According to r2SCAN+U+rVV10, Sr3Fe2O5Cl2 [I4/mmm] has a magnetic moment of 0.00 μB/atom.

At the r2SCAN+rVV10 level, the lead zinc tungsten oxide Pb₂ZnWO₆ [Pmn2₁, no. 31] shows a density of 9.58 g/cm³, an energy above competing phases of 13 meV/atom and a cohesive energy of 5.18 eV/atom.

At the DFT (r2SCAN) level, Mg2RuSn [F-43m] shows a volume of 17.4 Å³/atom.

At the r2SCAN+rVV10 level, the cadmium niobium bromide CdNbBr₆ [P312, no. 149] shows a density of 4.72 g/cm³ and a cohesive energy of 3.12 eV/atom.

At the hybrid DFT (HSE06) level, Li3Lu3Te2O12 [P1] shows a formation energy of -2.31 eV/atom.

According to DFT (r2SCAN), the potassium cobalt hydride K₂CoH₇ [Pmm2, no. 25] (NM calculation) has a formation energy of -0.20 eV/atom.

According to DFT (r2SCAN), the rubidium barium gold oxide RbBaAuO₂ [Cmmm, no. 65] has a shear modulus of 25 GPa and a Young's modulus of 65 GPa.

Experimentally, LiAlSi2O6 (spodumene, C2/c) has a density of 3.2 g/cm³ (specific gravity of mineral). At the r2SCAN+D4 level, LiAlSi₂O₆ [I4̄2d, no. 122] shows a density of 2.58 g/cm³ and an energy above competing phases of 61 meV/atom.

At the r2SCAN+rVV10 level, Rb2KAuSe2 [R3m] shows a volume of 35.6 Å³/atom.

At the DFT (PBE) level, Rh₂NbIn intermetallic [Fm3̄m, no. 225] shows a volume of 16.6 Å³/atom.

At the hybrid DFT (HSE06) level, Ca5Sb2Te3Cl10 [P-3m1] shows a calculated least direct gap of 1.15 eV.

At the DFT (r2SCAN) level, Mn₂NbSn intermetallic [F4̄3m, no. 216] shows a density of 7.68 g/cm³, an energy above competing phases of 141 meV/atom, a cohesive energy of 4.01 eV/atom and a states at Fermi level of 0.56 per eV per atom.

At the r2SCAN+U+rVV10 level, Fe₂TeCl₂ [I4̄m2, no. 119] shows a largest atomic moment of 3.48 μB, a magnetisation of 0.00 T and a lead of parallel spins over the best other order of -43.6 meV per magnetic atom.

According to DFT (r2SCAN), the cesium lithium iron sulfide CsLiFeS₂ [C2/m, no. 12] has a magnetic moment of 0.00 μB/atom.

Experiment gives WOF4 (monoclinic, C2/m) a density of 5.07 g/cm³. At the DFT (r2SCAN) level, WOF₄ [I4, no. 79] shows a density of 5.36 g/cm³, an energy above competing phases of -20 meV/atom and a cohesive energy of 5.19 eV/atom.

At the DFT (LDA) level, Sc2Zr3Co13 [P3m1] shows a volume of 12.2 Å³/atom.